We ran r²SCAN shifted to the HSE06 gap on BaSiTeO6 in P-31c and found that its refractive index extrapolated to infinite wavelength is 1.77, its optical dielectric constant is 3.13, its n at 589 nm is 1.79, its long-wavelength refractive-index anisotropy is 0.035, its birefringence at 589 nm is 0.038 and its Abbe no. is 52.
When NaPuSiS4 in P-1 is calculated with r²SCAN shifted to the HSE06 gap, the refractive index extrapolated to infinite wavelength is 2.11, the optical dielectric constant is 4.45, the n at 589 nm is 2.18, the long-wavelength refractive-index anisotropy is 0.113, the birefringence at 589 nm is 0.139 and the Abbe no. is 17.
When Sr2AcCoO5 in I4/mcm is calculated with r²SCAN+U shifted to the HSE06 gap, the refractive index extrapolated to infinite wavelength is 2.01, the optical dielectric constant is 4.02, the n at 589 nm is 2.07, the long-wavelength refractive-index anisotropy is 0.014, the birefringence at 589 nm is 0.010 and the threshold energy for direct absorption of 1 per micrometer is 3.26 eV.
When LiCoPtS4 in Imma is calculated with r²SCAN shifted to the HSE06 gap, the refractive index extrapolated to infinite wavelength is 3.08, the optical dielectric constant is 9.48, the n at 589 nm is 3.67, the long-wavelength refractive-index anisotropy is 0.047, the birefringence at 589 nm is 0.086 and the threshold energy for direct absorption of 1 per micrometer is 2.19 eV.
When NaAgCaBr4 in Imma is calculated with r²SCAN+rVV10 shifted to the HSE06 gap, the refractive index extrapolated to infinite wavelength is 1.79, the optical dielectric constant is 3.20, the n at 589 nm is 1.83, the long-wavelength refractive-index anisotropy is 0.023, the birefringence at 589 nm is 0.024 and the Abbe no. is 30.
We ran r²SCAN shifted to the HSE06 gap on rhombohedral NaN3 and found that its refractive index extrapolated to infinite wavelength is 1.71, its optical dielectric constant is 2.91, its n at 589 nm is 1.74, its long-wavelength refractive-index anisotropy is 0.840, its birefringence at 589 nm is 0.912 and its threshold energy for direct absorption of 1 per micrometer is 6.06 eV. In experiments on it, the refractive index is 1.52 (along c), the electronic permittivity is 2.2 and the size of the birefringence is 0.36 (at 589 nm).
We ran r²SCAN+rVV10 shifted to the HSE06 gap on RbAgI4 in C2/m and found that its refractive index extrapolated to infinite wavelength is 2.38, its optical dielectric constant is 5.65, its long-wavelength refractive-index anisotropy is 1.237, its birefringence at 589 nm is 3.744, its threshold energy for direct absorption of 1 per micrometer is 2.06 eV and its calculated absorption onset energy minus bandgap is 0.10 eV.
When RbBa3BiO6 in R-3c is calculated with r²SCAN shifted to the HSE06 gap, the refractive index extrapolated to infinite wavelength is 1.98, the optical dielectric constant is 3.91, the n at 589 nm is 2.04, the long-wavelength refractive-index anisotropy is 0.025, the birefringence at 589 nm is 0.032 and the Abbe no. is 19.
When RbNaTcF6 in P-31c is calculated with r²SCAN shifted to the HSE06 gap, the refractive index extrapolated to infinite wavelength is 1.43, the optical dielectric constant is 2.06, the n at 589 nm is 1.44, the long-wavelength refractive-index anisotropy is 0.008, the birefringence at 589 nm is 0.008 and the Abbe no. is 60.
When KZrF5 in P-1 is calculated with r²SCAN shifted to the HSE06 gap, the refractive index extrapolated to infinite wavelength is 1.53, the optical dielectric constant is 2.34, the n at 589 nm is 1.54, the long-wavelength refractive-index anisotropy is 0.052, the birefringence at 589 nm is 0.054 and the Abbe no. is 83.
We ran r²SCAN+U+rVV10 shifted to the HSE06 gap on CoHfBr6 in P-31c and found that its refractive index extrapolated to infinite wavelength is 2.05, its optical dielectric constant is 4.19, its n at 589 nm is 2.12, its long-wavelength refractive-index anisotropy is 0.048, its birefringence at 589 nm is 0.058 and its Abbe no. is 19.
When SrZnAsH in P3m1 is calculated with r²SCAN shifted to the HSE06 gap, the refractive index extrapolated to infinite wavelength is 2.87, the optical dielectric constant is 8.23, the n at 589 nm is 3.27, the long-wavelength refractive-index anisotropy is 0.281, the birefringence at 589 nm is 0.439 and the threshold energy for direct absorption of 1 per micrometer is 2.32 eV.
We ran r²SCAN+rVV10 shifted to the HSE06 gap on C16H30Al2N2O2 in P-1 and found that its refractive index extrapolated to infinite wavelength is 1.68, its optical dielectric constant is 2.83, its n at 589 nm is 1.73, its long-wavelength refractive-index anisotropy is 0.234, its birefringence at 589 nm is 0.297 and its Abbe no. is 19.
When Tl3PaBr7 in Cm is calculated with r²SCAN+rVV10 shifted to the HSE06 gap, the refractive index extrapolated to infinite wavelength is 1.95, the optical dielectric constant is 3.81, the n at 589 nm is 2.00, the long-wavelength refractive-index anisotropy is 0.032, the birefringence at 589 nm is 0.037 and the Abbe no. is 27.
We ran r²SCAN+rVV10 shifted to the HSE06 gap on BiInBr6 in C2 and found that its refractive index extrapolated to infinite wavelength is 2.14, its optical dielectric constant is 4.57, its n at 589 nm is 2.24, its long-wavelength refractive-index anisotropy is 0.051, its birefringence at 589 nm is 0.059 and its Abbe no. is 15.
We ran r²SCAN shifted to the HSE06 gap on Nd2O2(CN2) in P-3m1 and found that its refractive index extrapolated to infinite wavelength is 1.97, its optical dielectric constant is 3.87, its n at 589 nm is 2.01, its long-wavelength refractive-index anisotropy is 0.297, its birefringence at 589 nm is 0.325 and its Abbe no. is 34.